Compound  Symmetry  Method  Remark  Magnetic moment per atom [μ_B/atom]
NaMgIrH6  F-43m, #216  r²SCAN  -  0.00
MnAuNbS4  P3m1, #156  r2SCAN+rVV10  the magnetic order is undecided  0.45